DFT results

Compound	Symmetry	Case	Method	Remark	Result
amorphous Ta2O5 with 4.7 OH per nm²	-	reaction [C2H3O2]* + Ru(tmm)(CO)3 → [C2H3O2]Ru(tmm)(CO)2* + CO (Ru(tmm)(CO)3 = tricarbonyl(trimethylenemethane)ruthenium) at a full inhibitor layer of acetic acid (bound by AcOH + OH* → C2H3O2* + H2O; 3.9 per nm²), 1.27 nm² cell, gas at 10 Pa	transition-state theory on optB88-vdW//r2SCAN+rVV10	not checked against measurements; from a constrained structure, not a true saddle; one patch of a glass that a learned potential made; the slab has a lower form; with estimated vibrations	log10(r_net / s⁻¹) per site at 150 °C, competing reactions neglected -11.3; log10(r_net / s⁻¹) per site at 250 °C, competing reactions neglected -9.3; log10(r_net / s⁻¹) per site at 350 °C, competing reactions neglected -7.8
hydroxylated monoclinic ZrO2(-111), with 4.5 bridging OH per nm², after replacing 4.5 OH per nm² by Br	-	reaction OH(surface) + HBr(g) → Br(surface) + H2O(g), 1.33 nm² cell	r2SCAN+rVV10	not checked against measurements	coverage-averaged reaction energy, 0 → this coverage -0.38 eV; ΔEr averaged over the coverage interval starting at 3.0 nm⁻² and ending at this coverage -0.05 eV
CC(O)CHCO_ads on rhodium (211)	-	-	rev-vdW-DF2	-	q_ads (Bader) -0.97 e; work function shift on adsorption at 1 adsorbate per 1.07 nm² 0.04 eV; maximum harmonic vibrational wavenumber of the adsorbate 3103 cm-1
HfO2 on In3GaZn2O8 (both amorphous)	-	Zn atom (bonded to 4 O at 1.91 to 2.05 Å; 2.4 Å into the amorphous In3GaZn2O8 from the interface) in a stack	PBEsol ΔSCF on HSE06 geometries	atoms' shifts narrowly missed their lab check; one small model of the interface	ΔBE(Zn 2p) vs. the amorphous In3GaZn2O8 interior mean -0.33 eV; ΔEB(Zn 2p, initial state) relative to the amorphous In3GaZn2O8 interior mean -0.23 eV; final-state screening component of the Zn 2p XPS shift from the mean line in the bulk-like region of the amorphous In3GaZn2O8 -0.10 eV
amorphous SiO2 with 1.4 free OH per nm²	-	etch step (*O)3SiF + H2O(g) → (*O)2SiF(OH) + *OH (H2O breaking the Si-O back bond), at the Si that starts bonded to F at 1.58, O at 1.62, O at 1.64 and O at 1.66 Å, whose 1.66 Å bond breaks, 1.45 nm² cell	HSE06-D3(BJ)//r2SCAN+rVV10 with a ωB97M-V cluster correction	r2SCAN+rVV10 missed its lab check on barriers; a higher saddle may lie on the way; one patch of a glass that a learned potential made; one site of one small amorphous model; the surface is metastable, as it has a lower form	E(TS) − E(adsorbed reactants) 0.77 eV; energy of the transition state with respect to the infinitely separated reactants 0.08 eV; reverse barrier height 1.75 eV
reaction C6H6* → cyclo[CCHCHCHCHCH]* + H* on Si-terminated hexagonal MoSi2(10-11)	-	-	r2SCAN+rVV10//rev-vdW-DF2	the same calculation in rev-vdW-DF2 missed its lab check	forward activation barrier from the adsorbed reactant 0.93 eV; apparent activation barrier, referenced to the gas-phase reactant 0.42 eV
Mo	Im-3m	step along [01-1] (that of faces tilted towards (111)) on the (211) surface, unreconstructed, one layer high, from the vicinal (855) surface with terraces 11.7 Å wide	r2SCAN+rVV10 on rescaled PBEsol geometries	this method missed its lab check; depends on the convention for the terraces' area, here their perpendicular projection	step energy per repeat unit along the edge 362 meV; E_step per unit length 81.3 meV/Å
clean (110) surface of NiAl	-	S atom (bonded to H and C, and to Ni of the surface) of intact adsorbed BuSH, coverage 1.08 per nm²	r2SCAN ΔSCF on r2SCAN+rVV10 geometries	its lab check passed, but had no case like this	binding energy Eb of the sulfur 2p3/2 level with respect to the Fermi energy after calibration to one experimental line 163.64 eV
glassy InGaZnO4	-	Ga atom (bonded to 5 O at 1.88 to 1.99 Å), defect-free, quenched sample 2	r2SCAN with semicore states	such values missed their lab check; a learned potential made the glass	NQCC C_Q for Ga-71 30.6 MHz
N_O in the W(110)/a-Al2O3/W(110) stack with 6.2 excess O per nm²	-	1.2 Å from the electrode's outer plane at interface 1, at a site bonded to 1 Al + 3 W, 8.8×10¹³ per cm²	DFT-PBEsol	one site in one model; only its sign was checked against measurements	electron barrier shift (positive for an increase in effective work function) 0.10 eV
CH3CH(CH3)NCCHNC(C)CH3* → CH3CH(CH3)NCCHN* + CH3CC* on Al/Co-terminated CoAl(110)	-	-	harmonic transition-state theory on r2SCAN+rVV10//rev-vdW-DF2	the same calculation in rev-vdW-DF2 missed its lab check on barriers; the program warned about an electronic state; the slab's lower magnetic state isn't used	log10(k1/s⁻¹), forward step, T = 200 °C 6.2; log10(k1/s⁻¹), forward step, T = 300 °C 7.5; log10(k1/s⁻¹), forward step, T = 400 °C 8.4
indium zinc oxide (amorphous, 1 In per 5 Zn)	-	O atom (bonded to 4 Zn at 1.91 to 2.17 Å), defect-free, quenched sample 2	DFT-r2SCAN	such values missed their lab check; a learned potential made the glass	oxygen-17 quadrupolar coupling C_Q 2.41 MHz; EFG tensor asymmetry 0.53